formula & space group & case & functional & remark & result \\
\hline
ZrSe & Cmcm & - & PET-OMAD-S (machine-learned potential) & - & volume 19 Å³ per atom \\
MnNb2Zr & P4/mmm, no. 123 & - & MACE-MPA-0 (machine-learned potential) & - & volume 18 Å³ per atom \\
scheelite-type barium tungstate & - & - & r2SCAN & doubtful & hole eff. mass (directional harmonic avg.) 3.059 m_0 \\
CdZnFr2As2 & P-6m2, no. 187 & superlattice, 1/1 stacking & r2SCAN-L & - & E_f -0.4 eV per atom \\
Sc4As2BiSb & R-3m & 1 + 1 superlattice & LDA & doubtful: it includes the strain energy of another functional's geometry & E_f -1.2 eV per atom \\
Sc2HfIn & P4/mmm & - & HISS & - & volume 23 Å³ per atom \\
BiLi2Sr2SbTe6 & Pm, no. 6 & superlattice, 1/1 stacking & HSE06 & - & average distance from Bi to its 6 nearest neighbors 3.134 angstrom; average distance from Sb to its 6 nearest neighbors 3.081 angstrom \\
Zn2Ag4Ba2SiGe & Pmn21, no. 31 & superlattice, 2/2 stacking & PET-OMat-S (machine-learned potential) & doubtful: it relaxed to a cell whose proportions differ from the given one's by over 8% & Voigt–Reuss–Hill shear modulus 14.96 GPa; Hill Young's modulus E_H 40.86 GPa; ν_VRH 0.366; polycrystalline longitudinal sound velocity 3.280 km s⁻¹; transverse wave speed c_T in a polycrystalline solid 1.509 km s⁻¹; Θ_D (elastic) 176.2 K \\